First-principles data

Formula & Space group & System & Functional & Remark & WF [eV] \\
\hline
tetragonal zirconium titanium carbide (ZrTi₂C₃) & I4/mmm, #139 & (110) face, 8.9 Å slab & DFT-LDA & - & 4.51 \\
trigonal intermetallic Ag₄CuIn(112̄0) surface & P3m1, #156 & 4.4 Å slab & AM05 & doubtful & 4.19 \\
monoclinic intermetallic Pd₆Au₂Ag(100) surface & C2/m, #12 & 8.4 Å slab & hybrid DFT (HSE06) & - & 5.00 \\
MnFe2Ni3 & P4/mmm & (101) surface, 7.2 Å film & SCAN+rVV10 & doubtful & 4.44 \\
tetragonal intermetallic Rh₂NiAl₃(110) surface & P4/mmm, #123 & 8.4 Å slab & HISS & - & 4.83 \\
hexagonal intermetallic Ru₅Rh(112̄0) surface & P6̄m2, #187 & 8.1 Å slab & hybrid DFT (HSE06) & - & 4.34 \\
Nb5Pt4Cu & P4/mmm & (110) surface, 5.9 Å film & hybrid DFT (HSE06) & - & 4.32 \\
tetragonal intermetallic VPtGa(110) surface & I4mm, #107 & 3.9 Å slab & hybrid DFT (HSE06) & - & 4.61 \\
Y3PTe2 & P-3m1 & (10-10) surface, 14.3 Å film & r2SCAN+SOC & - & 3.43 \\
tetragonal barium silver antimonide (BaAgSb) & I4₁md, #109 & (100) face, 7.1 Å slab & DFT (PBEsol) & - & 3.34 \\
hexagonal barium tin nitride (Ba₃SnN) & P6₃/mmc, #194 & (112̄0) face, 15.1 Å slab & r2SCAN+SOC & - & 2.23 \\
rhombohedral intermetallic BaMgPdAl(112̄0) surface & R3m, #160 & 6.7 Å slab & r2SCAN+SOC & - & 2.96 \\